formula	symmetry	method	unit-cell parameter a [angstrom]	cell length b [angstrom]	unit-cell parameter c [angstrom]	D_calc [g/cm3]	mean NN distance [angstrom]	mean layer spacing [angstrom]
SnGePCl	Pmn2₁	rev-vdW-DF2	3.930	10.51	4.799	4.317	2.529	10.51